Simulation summary

Cl<sub>3</sub>IO<sub>8</sub>Rb<sub>4</sub> [Imm2] by HSE06 hybrid DFT → theoretical band gap 3.1 eV
Mg2CdZnO4 [P3m1] by evGW@r²SCAN → theoretical band gap 2.9 eV
CdIr<sub>2</sub>Nd [Pmma], on the lattice of NdCo2Cd by HSE06 hybrid DFT (remark: 4f levels left out) → theoretical band gap 0.0 eV
MoTaW<sub>5</sub> [Fmm2], -3% biaxial strain in the (001) plane by GAM → theoretical band gap 0.0 eV
Co3Au3Sn2 [Pm], +2% uniaxial strain along [010] by PBEsol+DMFT → theoretical band gap 0.0 eV
Br<sub>2</sub>Cl<sub>2</sub>CsY [R3m], on the lattice of RbYCl2Br2 by HSE06@PBE → theoretical band gap 5.6 eV
Fe<sub>3</sub>TiTl<sub>2</sub> [P4/mmm] by HSE06 hybrid DFT (remark: doubtful) → theoretical band gap 0.0 eV
Ag<sub>2</sub>O<sub>6</sub>PV [C2/m], +2% biaxial strain in the (100) plane, other dimensions held by DFT (PBEsol) → theoretical band gap 1.3 eV
F<sub>3</sub>Pu [P6<sub>3</sub>/mmc] by DFT (PBEsol) (remark: doubtful: the gap is so narrow that the bands may be crossed or inverted) → theoretical band gap 0.1 eV
Br<sub>6</sub>GeSr [Fm-3m] by DFT (PBEsol) → theoretical band gap 0.2 eV
GeLaNbO<sub>6</sub> [P-31c] by WC → theoretical band gap 3.1 eV
Co<sub>2</sub>Cu<sub>3</sub>Pd<sub>2</sub> [Imm2], +1% uniaxial strain along [100] by HSEsol → theoretical band gap 0.0 eV
AlNdSi<sub>2</sub> [P-3m1] by HSE06 hybrid DFT → theoretical band gap 0.0 eV
Sr2CoO3Cl [P4/nmm], no spin by DFT (PBEsol) → theoretical band gap 0.0 eV
SeV<sub>2</sub> [P4/nmm] by TASK → theoretical band gap 0.0 eV
InAlTe2 [Cm], +3% uniaxial strain along [100] by HSE06 hybrid DFT → theoretical band gap 1.0 eV
Al<sub>7</sub>As<sub>3</sub>Bi<sub>2</sub>P<sub>2</sub> [R3m] by DFT (PBEsol) → theoretical band gap 0.0 eV
F<sub>6</sub>NNbO<sub>2</sub> [C2/m] by r²SCAN+rVV10 → theoretical band gap 4.2 eV
InGa2 [I4/mmm], +2% biaxial strain in the (001) plane by HSE12s → theoretical band gap 0.0 eV
IrRe3 [Pm-3m] by r2SCAN meta-GGA → theoretical band gap 0.0 eV
Pd4Te3SeCl8 [Cm] by r²SCAN+D3(BJ) → theoretical band gap 0.9 eV
C<sub>16</sub>H<sub>4</sub>F<sub>10</sub>N<sub>4</sub> [P-1], at 4 GPa by DSH → theoretical band gap 4.5 eV
CaMgP<sub>4</sub>Si<sub>2</sub> [I-4] by WC → theoretical band gap 1.2 eV
GaHSiSr [P3m1] by GW (G0W0@HSE06) → theoretical band gap 1.1 eV